Simulation summary

1. monoclinic hafnium oxide (P2_1/c), substitutional nitrogen on the oxygen site adjacent to substitutional silicon on the hafnium site (N(O)–Si(Hf)), in its lowest form at each charge: DFT-HSE06 (remark: the supercell may bias an open shell's anisotropy; a charge isn't stable at this strain; not checked against measurements) thermodynamic transition level ε(+3/+2) relative to the valence band maximum at a hydrostatic volumetric strain of -1.5% 2.238 eV, (+3/+2) charge transition level above the VBM at +2% biaxial strain in the (001) plane 2.273 eV, (+3/+2) charge transition level above the VBM at +1% strain under uniaxial stress along [100] 2.224 eV
2. α-quartz silica (P3_221), substitutional fluorine on the oxygen site adjacent to an oxygen vacancy defect (F(O)–v(O)), in its lowest form at each charge: DFT-HSE06 (remark: the supercell may bias an open shell's anisotropy; not checked against measurements) thermodynamic transition level ε(+1/0) relative to the valence band maximum at a hydrostatic volumetric strain of -1.5% 4.968 eV, thermodynamic transition level ε(+1/0) relative to the valence band maximum at a hydrostatic volumetric strain of +1.5% 4.874 eV, (+1/0) charge transition level above the VBM at -2% biaxial strain in the (001) plane 5.052 eV, (+1/0) charge transition level above the VBM at +2% biaxial strain in the (001) plane 4.776 eV, (+1/0) charge transition level above the VBM at -1% strain under uniaxial stress along [100], most favorable defect orientation 4.954 eV, (+1/0) charge transition level above the VBM at +1% strain under uniaxial stress along [100], most favorable defect orientation 4.887 eV
3. monoclinic HZO (Pc), substitutional platinum on the hafnium site (Pt(Hf)), an ordered alloy, in its lowest form at each charge: DFT-HSE06 (remark: the supercell may bias an open shell's anisotropy; not checked against measurements) thermodynamic transition level ε(0/-1) relative to the valence band maximum at a hydrostatic volumetric strain of -1.5% 2.885 eV, thermodynamic transition level ε(0/-1) relative to the valence band maximum at a hydrostatic volumetric strain of +1.5% 2.902 eV, (0/-1) charge transition level above the VBM at -2% biaxial strain in the (001) plane 2.792 eV, (0/-1) charge transition level above the VBM at +2% biaxial strain in the (001) plane 3.033 eV, (0/-1) charge transition level above the VBM at -1% strain under uniaxial stress along [100] 2.839 eV, (0/-1) charge transition level above the VBM at +1% strain under uniaxial stress along [100] 2.943 eV
4. β-silicon nitride, substitutional carbon on the silicon site adjacent to substitutional oxygen on the nitrogen site (C(Si)–O(N)), in its lowest form at each charge: DFT-HSE06 (remark: the supercell may bias an open shell's anisotropy; its two charges lie on unlike sites or axes; not checked against measurements) thermodynamic transition level ε(0/-1) relative to the valence band maximum at a hydrostatic volumetric strain of -1.5% 3.909 eV, thermodynamic transition level ε(0/-1) relative to the valence band maximum at a hydrostatic volumetric strain of +1.5% 3.819 eV, (0/-1) charge transition level above the VBM at -2% biaxial strain in the (001) plane 3.621 eV, (0/-1) charge transition level above the VBM at +2% biaxial strain in the (001) plane 4.121 eV, (0/-1) charge transition level above the VBM at -1% strain under uniaxial stress along [100], most favorable defect orientation 3.930 eV, (0/-1) charge transition level above the VBM at +1% strain under uniaxial stress along [100], most favorable defect orientation 3.973 eV
5. 2H-aluminum nitride, substitutional chlorine on the nitrogen site (Cl(N)), in its lowest form at each charge: DFT-HSE06 (remark: not checked against measurements) thermodynamic transition level ε(+2/+1) relative to the valence band maximum at a hydrostatic volumetric strain of -1.5% 4.727 eV, thermodynamic transition level ε(+2/+1) relative to the valence band maximum at a hydrostatic volumetric strain of +1.5% 4.642 eV, (+2/+1) charge transition level above the VBM at -2% biaxial strain in the (001) plane 4.837 eV, (+2/+1) charge transition level above the VBM at +2% biaxial strain in the (001) plane 4.490 eV, (+2/+1) charge transition level above the VBM at -1% strain under uniaxial stress along [100], most favorable defect orientation 4.705 eV, (+2/+1) charge transition level above the VBM at +1% strain under uniaxial stress along [100], most favorable defect orientation 4.644 eV
6. monoclinic IGZO (P2/m), substitutional gold on the gallium site (Au(Ga)), with its cations ordered, in its lowest form at each charge: DFT-HSE06 (remark: the supercell may bias an open shell's anisotropy; not checked against measurements) thermodynamic transition level ε(+1/0) relative to the valence band maximum at a hydrostatic volumetric strain of -1.5% 0.692 eV, thermodynamic transition level ε(+1/0) relative to the valence band maximum at a hydrostatic volumetric strain of +1.5% 0.727 eV, (+1/0) charge transition level above the VBM at -2% biaxial strain in the (001) plane 0.898 eV, (+1/0) charge transition level above the VBM at +2% biaxial strain in the (001) plane 0.548 eV, (+1/0) charge transition level above the VBM at -1% strain under uniaxial stress along [100] 0.735 eV, (+1/0) charge transition level above the VBM at +1% strain under uniaxial stress along [100] 0.687 eV
7. diamond cubic Si (Fd-3m), Ta on Si's site, in its lowest form at each charge: DFT-HSE06 thermodynamic transition level ε(0/-1) relative to the valence band maximum at a hydrostatic volumetric strain of -1.5% 0.774 eV, thermodynamic transition level ε(0/-1) relative to the valence band maximum at a hydrostatic volumetric strain of +1.5% 0.785 eV, charge transition level ε(0/-1) relative to the VBM at -2% biaxial strain in the (001) plane, most favorable defect orientation 0.761 eV, charge transition level ε(0/-1) relative to the VBM at +2% biaxial strain in the (001) plane, most favorable defect orientation 0.682 eV, (0/-1) charge transition level above the VBM at -1% strain under uniaxial stress along [110], most favorable defect orientation 0.726 eV, (0/-1) charge transition level above the VBM at +1% strain under uniaxial stress along [110], most favorable defect orientation 0.754 eV
8. 4H-SiC (P63mc), Os on Si's site, in its lowest form at each charge: DFT-HSE06 (remark: its two charges lie on unlike sites or axes; not checked against measurements) thermodynamic transition level ε(+1/0) relative to the valence band maximum at a hydrostatic volumetric strain of -1.5% 1.057 eV, thermodynamic transition level ε(+1/0) relative to the valence band maximum at a hydrostatic volumetric strain of +1.5% 1.033 eV, (+1/0) charge transition level above the VBM at -2% biaxial strain in the (001) plane 0.961 eV, (+1/0) charge transition level above the VBM at +2% biaxial strain in the (001) plane 0.969 eV, (+1/0) charge transition level above the VBM at -1% strain under uniaxial stress along [100], most favorable defect orientation 0.985 eV, (+1/0) charge transition level above the VBM at +1% strain under uniaxial stress along [100], most favorable defect orientation 1.016 eV
9. α-Al2O3 (R-3c), Co on Al's site, in its lowest form at each charge: DFT-HSE06 (remark: the supercell may bias an open shell's anisotropy; not checked against measurements) thermodynamic transition level ε(0/-1) relative to the valence band maximum at a hydrostatic volumetric strain of -1.5% 3.367 eV, thermodynamic transition level ε(0/-1) relative to the valence band maximum at a hydrostatic volumetric strain of +1.5% 3.085 eV, (0/-1) charge transition level above the VBM at -2% biaxial strain in the (001) plane 3.492 eV, (0/-1) charge transition level above the VBM at +2% biaxial strain in the (001) plane 2.751 eV, (0/-1) charge transition level above the VBM at -1% strain under uniaxial stress along [100] 3.269 eV, (0/-1) charge transition level above the VBM at +1% strain under uniaxial stress along [100] 3.139 eV
10. C (Fd-3m), vacancy of C next to interstitial H, in its lowest form at each charge: DFT-HSE06 thermodynamic transition level ε(+1/0) relative to the valence band maximum at a hydrostatic volumetric strain of -1.5% 0.565 eV, thermodynamic transition level ε(+1/0) relative to the valence band maximum at a hydrostatic volumetric strain of +1.5% 0.548 eV, charge transition level ε(+1/0) relative to the VBM at -2% biaxial strain in the (001) plane, most favorable defect orientation 0.399 eV, charge transition level ε(+1/0) relative to the VBM at +2% biaxial strain in the (001) plane, most favorable defect orientation 0.233 eV, (+1/0) charge transition level above the VBM at -1% strain under uniaxial stress along [110], most favorable defect orientation 0.524 eV, (+1/0) charge transition level above the VBM at +1% strain under uniaxial stress along [110], most favorable defect orientation 0.509 eV
11. hexagonal lanthanum oxide (P-3m1), lanthanum vacancy defect adjacent to an interstitial hydrogen atom (v(La)–H(i)), in its lowest form at each charge: DFT-HSE06 (remark: the pair may not be bound; not checked against measurements) thermodynamic transition level ε(-2/-4) relative to the valence band maximum at a hydrostatic volumetric strain of -1.5% 4.196 eV, thermodynamic transition level ε(-2/-4) relative to the valence band maximum at a hydrostatic volumetric strain of +1.5% 4.075 eV, (-2/-4) charge transition level above the VBM at -2% biaxial strain in the (001) plane 4.277 eV, (-2/-4) charge transition level above the VBM at +2% biaxial strain in the (001) plane 3.879 eV, (-2/-4) charge transition level above the VBM at -1% strain under uniaxial stress along [100], most favorable defect orientation 4.117 eV, (-2/-4) charge transition level above the VBM at +1% strain under uniaxial stress along [100], most favorable defect orientation 4.107 eV
12. cubic yttrium oxide (Ia-3), substitutional aluminum on the yttrium site (Al(Y)), in its lowest form at each charge: DFT-HSE06 (remark: the supercell may bias an open shell's anisotropy; not checked against measurements) thermodynamic transition level ε(+1/0) relative to the valence band maximum at a hydrostatic volumetric strain of -1.5% 0.844 eV, thermodynamic transition level ε(+1/0) relative to the valence band maximum at a hydrostatic volumetric strain of +1.5% 0.892 eV, charge transition level ε(+1/0) relative to the VBM at -2% biaxial strain in the (001) plane, most favorable defect orientation 0.847 eV, charge transition level ε(+1/0) relative to the VBM at +2% biaxial strain in the (001) plane, most favorable defect orientation 0.842 eV, (+1/0) charge transition level above the VBM at -1% strain under uniaxial stress along [110], most favorable defect orientation 0.864 eV, (+1/0) charge transition level above the VBM at +1% strain under uniaxial stress along [110], most favorable defect orientation 0.850 eV
13. wurtzite gallium nitride, interstitial nitrogen (N(i)), in its lowest form at each charge: DFT-HSE06 (remark: not checked against measurements) thermodynamic transition level ε(+1/0) relative to the valence band maximum at a hydrostatic volumetric strain of -1.5% 1.961 eV, thermodynamic transition level ε(+1/0) relative to the valence band maximum at a hydrostatic volumetric strain of +1.5% 1.992 eV, (+1/0) charge transition level above the VBM at -2% biaxial strain in the (001) plane 1.953 eV, (+1/0) charge transition level above the VBM at +2% biaxial strain in the (001) plane 1.831 eV, (+1/0) charge transition level above the VBM at -1% strain under uniaxial stress along [100], most favorable defect orientation 1.920 eV, (+1/0) charge transition level above the VBM at +1% strain under uniaxial stress along [100], most favorable defect orientation 1.924 eV
14. m-zirconia, substitutional chlorine on the oxygen site adjacent to substitutional fluorine on the oxygen site (Cl(O)–F(O)), in its lowest form at each charge: DFT-HSE06 (remark: the supercell may bias an open shell's anisotropy; not checked against measurements) thermodynamic transition level ε(+1/0) relative to the valence band maximum at a hydrostatic volumetric strain of -1.5% 4.937 eV, thermodynamic transition level ε(+1/0) relative to the valence band maximum at a hydrostatic volumetric strain of +1.5% 4.924 eV, (+1/0) charge transition level above the VBM at -2% biaxial strain in the (001) plane 5.035 eV, (+1/0) charge transition level above the VBM at +2% biaxial strain in the (001) plane 4.863 eV, (+1/0) charge transition level above the VBM at -1% strain under uniaxial stress along [100] 4.934 eV, (+1/0) charge transition level above the VBM at +1% strain under uniaxial stress along [100] 4.900 eV
15. tetragonal hafnium silicate (I4_1/amd), silicon vacancy defect (v(Si)), in its lowest form at each charge: DFT-HSE06 (remark: a doubtful state; the supercell may bias an open shell's anisotropy; not checked against measurements) thermodynamic transition level ε(-1/-4) relative to the valence band maximum at a hydrostatic volumetric strain of -1.5% 3.109 eV, thermodynamic transition level ε(-1/-4) relative to the valence band maximum at a hydrostatic volumetric strain of +1.5% 3.066 eV, (-1/-4) charge transition level above the VBM at -2% biaxial strain in the (001) plane 3.022 eV, (-1/-4) charge transition level above the VBM at +2% biaxial strain in the (001) plane 3.135 eV, (-1/-4) charge transition level above the VBM at -1% strain under uniaxial stress along [100], most favorable defect orientation 3.073 eV, (-1/-4) charge transition level above the VBM at +1% strain under uniaxial stress along [100], most favorable defect orientation 3.100 eV